Calculations on chalcopyrite AgInTe₂ (temperature: 300) with Boltzmann equation in r²SCAN yield an average κL at 300 K (BTE, r2SCAN) of 1.90 W/m-K, a κ_lat along the lowest-conductivity axis (T = 300 K, BTE, r²SCAN) of 1.83 W/m-K, a ratio of largest to smallest principal lattice thermal conductivity at 300 K from the phonon Boltzmann equation at the r²SCAN level of 1.12, a mean fractional phonon linewidth ⟨Γ/ω⟩ at T = 300 K from r²SCAN of 5.2 % and an off-diagonal share of the lattice thermal conductivity at 300 K from r2SCAN Boltzmann transport of 4.50 %. When it is measured, the thermal conductivity is 0.015 W/(cm K) (chalcopyrite). Calculations on MgTe in F-43m (temperature: 300) with Boltzmann equation in r²SCAN+rVV10 yield an average κL at 300 K (BTE, r2SCAN) of 15.37 W/m-K, a lowest directional κL at 300 K (r2SCAN+vdW) of 15.4 W/m-K, a ratio of largest to smallest principal lattice thermal conductivity at 300 K from the phonon Boltzmann equation at the r²SCAN level of 1.00, an average phonon linewidth-to-frequency ratio at 300 K from the Boltzmann transport equation with r2SCAN of 0.82 % and an off-diagonal share of the lattice thermal conductivity at 300 K from r2SCAN Boltzmann transport of 0.72 %. With Boltzmann equation in r²SCAN+rVV10, we obtain for OsMo2Te4 in P-1 (temperature: 300) an average κL at 300 K (BTE, r2SCAN) of 7.48 W/m-K, a κ_lat along the lowest-conductivity axis (T = 300 K, BTE, r²SCAN) of 7.02 W/m-K, a ratio of largest to smallest principal lattice thermal conductivity at 300 K from the phonon Boltzmann equation at the r²SCAN level of 1.12, an average phonon linewidth-to-frequency ratio at 300 K from the Boltzmann transport equation with r2SCAN of 0.63 % and an off-diagonal share of the lattice thermal conductivity at 300 K from r2SCAN Boltzmann transport of 0.62 %. With Boltzmann equation in r²SCAN+rVV10, we obtain for BaNiC₂ in P4₁, #76 (temperature: 300) an average κL at 300 K (BTE, r2SCAN) of 2.64 W/m-K, a κ_lat along the lowest-conductivity axis (T = 300 K, BTE, r²SCAN) of 2.21 W/m-K, a ratio of largest to smallest principal lattice thermal conductivity at 300 K from the phonon Boltzmann equation at the r²SCAN level of 1.59, an average phonon linewidth-to-frequency ratio at 300 K from the Boltzmann transport equation with r2SCAN of 4.59 % and an off-diagonal share of the lattice thermal conductivity at 300 K from r2SCAN Boltzmann transport of 9.75 %.